Calculations on AlGaB2P4 (space group #38) (lattice parameters set to GaAlB2As4 values) with HSEsol yield a calculated band gap of 1.69 eV. With DFT-LDA, we obtain for In2TlRbCl4 (space group #10) ((010) plane strained biaxially by +1.2%) a calculated band gap of 1.63 eV. Calculations on AgNaTe (space group #216) with HSE yield a calculated band gap of 1.42 eV. With HSE, we obtain for ordered GaP0.25Sb0.75 (space group #65) a calculated band gap of 0.00 eV. Calculations on Ca2SrS3 (space group #164) with HSE yield a calculated band gap of 3.40 eV. With HSE06+D3(BJ), we obtain for orthorhombic SiS2 (uniaxial strain ∥ [010]: -1.5%) a calculated band gap of 3.88 eV. Calculations on wurtzite SiC with GW (G0W0@HSE06) yield a calculated band gap of 3.53 eV. In the lab, it shows a band gap of 3.3 eV (2H, indirect). Calculations on AgCuAl2Te4 (space group I-42m) with HSE yield a calculated band gap of 1.49 eV. Calculations on NiMoFe2Ta2 (space group #12) with HSE yield a calculated band gap of 0.00 eV. Calculations on ScAgCd2 (space group Fm-3m) (+1.6% biaxial strain in the (111) plane) with GGA-PBEsol yield a calculated band gap of 0.00 eV. Calculations on Cd4KSb3 (space group #123) with LC-ωPBE yield a calculated band gap of 4.14 eV. Calculations on VTaMgO2F8 (space group #8) with rVV10 yield a calculated band gap of 2.14 eV. With DD-r²SCANH+SOC, we obtain for Fr5HCl4 (space group I4/m) a calculated band gap of 5.41 eV. Calculations on Cu2LiSr (space group #166) with LDA+SOC yield a calculated band gap of 0.00 eV. With HSE, we obtain for VTlCs2Se4 (space group #121) (uniaxial strain ∥ [110]: -0.75%) a calculated band gap of 2.58 eV. Calculations on Li2Na2SSe (space group #99) with mTASK yield a calculated band gap of 6.07 eV.